First-principles data

With PET-OMat-S (machine-learned potential), we obtain for Rh7Li (Fm-3m) a shear modulus (Hill average) of 116.9 GPa, a Young's modulus (Hill average) of 296.2 GPa, an elastic constant C11 of 316.8 GPa, an elastic constant C12 of 158.5 GPa, an elastic constant C44 of 151.9 GPa and a Poisson's ratio (Hill average) of 0.266.
Calculations on CrHfTaC3 (Imm2) with SevenNet-0 (machine-learned potential) yield a shear modulus (Hill average) of 117.5 GPa, a Young's modulus (Hill average) of 306.8 GPa, a Poisson's ratio (Hill average) of 0.305, a longitudinal speed of sound in a polycrystal of 6.104 km/s, a transverse speed of sound in a polycrystal of 3.231 km/s and an elastic Debye temperature of 483.5 K.
Calculations on Ru3CuZn4 (Cmcm) with PET-OMat-S (machine-learned potential) yield a shear modulus (Hill average) of 38.02 GPa, a Young's modulus (Hill average) of 105.6 GPa, a Poisson's ratio (Hill average) of 0.389, a longitudinal speed of sound in a polycrystal of 4.676 km/s, a transverse speed of sound in a polycrystal of 1.995 km/s and an elastic Debye temperature of 280.9 K.
Calculations on Sc2BiSbO8 (Cmmm) with SevenNet-0 (machine-learned potential) yield a shear modulus (Hill average) of 69.92 GPa, a Young's modulus (Hill average) of 181.6 GPa, a Poisson's ratio (Hill average) of 0.299, a longitudinal speed of sound in a polycrystal of 6.411 km/s, a transverse speed of sound in a polycrystal of 3.434 km/s and an elastic Debye temperature of 488.1 K.
Calculations on Ga3Al3P4N2 (P3m1) with PBEsol+SOC yield a shear modulus (Hill average) of 52.59 GPa, a Young's modulus (Hill average) of 134.9 GPa, an elastic constant C11 of 173.8 GPa, an elastic constant C12 of 68.04 GPa, an elastic constant C13 of 55.55 GPa and an elastic constant C33 of 229.1 GPa.
Calculations on half-Heusler ScNiSb (F-43m) with DFT (r2SCAN) yield a shear modulus (Hill average) of 73.37 GPa, a Young's modulus (Hill average) of 180.7 GPa, an elastic constant C11 of 216.1 GPa, an elastic constant C12 of 60.42 GPa and an elastic constant C44 of 70.54 GPa.
Calculations on MgPd6Ga (P4/mmm) with MACE-MPA-0 (machine-learned potential) yield a shear modulus (Hill average) of 38.16 GPa, a Young's modulus (Hill average) of 103.7 GPa, an elastic constant C11 of 144.2 GPa, an elastic constant C12 of 111.2 GPa, an elastic constant C13 of 110.5 GPa and an elastic constant C33 of 147.7 GPa.
Calculations on FePt2Cd (P4/mmm) with PET-OMat-S (machine-learned potential) yield a shear modulus (Hill average) of 55.81 GPa, a Young's modulus (Hill average) of 149.4 GPa, an elastic constant C11 of 227.6 GPa, an elastic constant C12 of 89.16 GPa, an elastic constant C13 of 134.2 GPa and an elastic constant C33 of 224.3 GPa.
With MEAM (force field), we obtain for CoPd2 (Immm) a shear modulus (Hill average) of 107.5 GPa, a Young's modulus (Hill average) of 284.9 GPa, a Poisson's ratio (Hill average) of 0.325, a longitudinal speed of sound in a polycrystal of 6.068 km/s, a transverse speed of sound in a polycrystal of 3.092 km/s and an elastic Debye temperature of 434.6 K.
Calculations on TiVS2 (P312) with MACE-MPA-0 (machine-learned potential) yield a shear modulus (Hill average) of 89.43 GPa, a Young's modulus (Hill average) of 224.9 GPa, a highest zone-centre vibration of the computed cell of 345.4 cm⁻¹, an energy relative to the P-31m order of 3.054 meV/atom, a Poisson's ratio (Hill average) of 0.257 and a longitudinal speed of sound in a polycrystal of 7.538 km/s.
With MACE-MPA-0 (machine-learned potential), we obtain for SrVB4 (P6/mmm) a shear modulus (Hill average) of 151.4 GPa, a Young's modulus (Hill average) of 363.0 GPa, an elastic constant C11 of 419.0 GPa, an elastic constant C12 of 96.07 GPa, an elastic constant C13 of 101.9 GPa and an elastic constant C33 of 374.8 GPa.
With PET-OMat-S (machine-learned potential), we obtain for WPt6Ga (P4/mmm) a shear modulus (Hill average) of 71.18 GPa, a Young's modulus (Hill average) of 193.1 GPa, an elastic constant C11 of 312.8 GPa, an elastic constant C12 of 179.6 GPa, an elastic constant C13 of 185.2 GPa and an elastic constant C33 of 297.0 GPa.
Calculations on CaCoAgSi2 (I-4m2) (lattice parameters set to CaCoCuSi2 values) with SevenNet-0 (machine-learned potential) yield a shear modulus (Hill average) of 40.14 GPa, a Young's modulus (Hill average) of 111.8 GPa, an elastic constant C11 of 200.7 GPa, an elastic constant C12 of 150.0 GPa, an elastic constant C13 of 154.4 GPa and an elastic constant C33 of 258.7 GPa.
Calculations on Co6PdNi (Pmm2) with MACE-MPA-0 (machine-learned potential) yield a shear modulus (Hill average) of 87.26 GPa, a Young's modulus (Hill average) of 227.7 GPa, a Poisson's ratio (Hill average) of 0.304, a longitudinal speed of sound in a polycrystal of 5.769 km/s, a transverse speed of sound in a polycrystal of 3.059 km/s and an elastic Debye temperature of 450.3 K.
Calculations on ZnTaNi2 (P4/mmm) with PET-OMat-S (machine-learned potential) yield a shear modulus (Hill average) of 64.76 GPa, a Young's modulus (Hill average) of 172.4 GPa, an elastic constant C11 of 241.6 GPa, an elastic constant C12 of 140.2 GPa, an elastic constant C13 of 143.0 GPa and an elastic constant C33 of 201.2 GPa.
Calculations on MgCu2HfSe4 (I-4) with PET-OMAD-S (machine-learned potential) yield a shear modulus (Hill average) of 13.78 GPa, a Young's modulus (Hill average) of 38.51 GPa, an elastic constant C11 of 74.75 GPa, an elastic constant C12 of 54.59 GPa, an elastic constant C13 of 56.56 GPa and an elastic constant C33 of 75.84 GPa.
With PET-OMAD-S (machine-learned potential), we obtain for Zr4Pt4SiGe3 (Pm) a shear modulus (Hill average) of 79.33 GPa, a Young's modulus (Hill average) of 205.6 GPa, a Poisson's ratio (Hill average) of 0.296, a longitudinal speed of sound in a polycrystal of 4.856 km/s, a transverse speed of sound in a polycrystal of 2.615 km/s and an elastic Debye temperature of 340.7 K.
Calculations on MgPd5Zn2 (I4/mmm) with PET-MAD-S 1.6 (machine-learned potential) yield a shear modulus (Hill average) of 45.97 GPa, a Young's modulus (Hill average) of 123.1 GPa, an elastic constant C11 of 188.5 GPa, an elastic constant C12 of 76.20 GPa, an elastic constant C13 of 118.6 GPa and an elastic constant C33 of 146.8 GPa.
With SevenNet-l3i5 (machine-learned potential), we obtain for Ni5GaSi (P4/mmm) a shear modulus (Hill average) of 48.08 GPa, a Young's modulus (Hill average) of 131.9 GPa, an elastic constant C11 of 224.8 GPa, an elastic constant C12 of 118.0 GPa, an elastic constant C13 of 163.9 GPa and an elastic constant C33 of 204.2 GPa.
With DFT (r2SCAN), we obtain for CaTiCl6 (R-3) a shear modulus (Hill average) of 13.96 GPa, a Young's modulus (Hill average) of 34.41 GPa, an elastic constant C11 of 37.64 GPa, an elastic constant C12 of 6.61 GPa and an elastic constant C13 of 16.00 GPa.
With PET-OMat-S+D3(BJ) (machine-learned potential), we obtain for hafnium(IV) selenide (HfSe2) (R-3m) a shear modulus (Hill average) of 13.29 GPa, a Young's modulus (Hill average) of 34.36 GPa, an elastic constant C11 of 113.2 GPa, an elastic constant C12 of 27.04 GPa, an elastic constant C13 of 5.99 GPa and an elastic constant C33 of 22.20 GPa.
Calculations on HfZrAg4 (Immm) with MACE-MPA-0 (machine-learned potential) yield a shear modulus (Hill average) of 41.85 GPa, a Young's modulus (Hill average) of 110.8 GPa, a Poisson's ratio (Hill average) of 0.324, a longitudinal speed of sound in a polycrystal of 3.985 km/s, a transverse speed of sound in a polycrystal of 2.033 km/s and an elastic Debye temperature of 253.4 K.
Calculations on BAl2P2As (P3m1) with PET-MAD-S 1.6 (machine-learned potential) yield a shear modulus (Hill average) of 59.31 GPa, a Young's modulus (Hill average) of 146.3 GPa, an elastic constant C11 of 167.9 GPa, an elastic constant C12 of 51.03 GPa, an elastic constant C13 of 40.36 GPa and an elastic constant C33 of 230.8 GPa.
With DFT (PBEsol), we obtain for Na2H4InO4Cl (P4/nmm) a shear modulus (Hill average) of 12.69 GPa, a Young's modulus (Hill average) of 33.44 GPa, an elastic constant C11 of 43.14 GPa, an elastic constant C12 of 24.78 GPa and an elastic constant C13 of 25.37 GPa.
With SevenNet-l3i5 (machine-learned potential), we obtain for L12 TaCo3 (Pm-3m) a shear modulus (Hill average) of 74.49 GPa, a Young's modulus (Hill average) of 202.8 GPa, an elastic constant C11 of 320.4 GPa, an elastic constant C12 of 205.2 GPa, an elastic constant C44 of 88.48 GPa and a Poisson's ratio (Hill average) of 0.361.
Calculations on AuScO2 (R-3m) (lattice parameters set to AgScO2 values) with B3LYP yield a shear modulus (Hill average) of 52.48 GPa, a Young's modulus (Hill average) of 139.5 GPa, an elastic constant C11 of 210.6 GPa, an elastic constant C12 of 70.97 GPa, an elastic constant C13 of 89.19 GPa and an elastic constant C33 of 340.8 GPa.
Calculations on LaSiNbO6 (P-31c) with SevenNet-l3i5 (machine-learned potential) yield a shear modulus (Hill average) of 58.79 GPa, a Young's modulus (Hill average) of 156.2 GPa, an elastic constant C11 of 283.4 GPa, an elastic constant C12 of 140.1 GPa, an elastic constant C13 of 96.48 GPa and an elastic constant C33 of 185.6 GPa.
With SevenNet-l3i5+D3(BJ) (machine-learned potential), we obtain for Ca6SO2I6 (P-31m) a shear modulus (Hill average) of 10.47 GPa, a Young's modulus (Hill average) of 27.67 GPa, an elastic constant C11 of 54.18 GPa, an elastic constant C12 of 28.48 GPa, an elastic constant C13 of 9.99 GPa and an elastic constant C33 of 37.86 GPa.
Calculations on SrAg4Ge3 (P4/mmm) with MACE-MPA-0 (machine-learned potential) yield a shear modulus (Hill average) of 22.10 GPa, a Young's modulus (Hill average) of 59.12 GPa, an elastic constant C11 of 100.2 GPa, an elastic constant C12 of 30.75 GPa, an elastic constant C13 of 48.09 GPa and an elastic constant C33 of 92.76 GPa.
Calculations on YRhH6 (R-3m) with DFT (r2SCAN) yield a shear modulus (Hill average) of 48.40 GPa, a Young's modulus (Hill average) of 121.3 GPa, an elastic constant C11 of 167.2 GPa, an elastic constant C12 of 45.00 GPa and an elastic constant C13 of 45.47 GPa.
With PET-OMat-S (machine-learned potential), we obtain for BaSrZn6In (P-3m1) (P-3m1 order with 100% unlike pairs) a shear modulus (Hill average) of 9.60 GPa, a Young's modulus (Hill average) of 26.50 GPa, a highest zone-centre vibration of the computed cell of 149.7 cm⁻¹, an energy relative to the P3m1 order of -1.062 meV/atom, a Poisson's ratio (Hill average) of 0.380 and a longitudinal speed of sound in a polycrystal of 2.905 km/s.
With PET-OMat-S (machine-learned potential), we obtain for HfTi3V8N4 (I4mm) a shear modulus (Hill average) of 77.39 GPa, a Young's modulus (Hill average) of 205.3 GPa, an elastic constant C11 of 349.4 GPa, an elastic constant C12 of 123.3 GPa, an elastic constant C13 of 129.2 GPa and an elastic constant C33 of 310.1 GPa.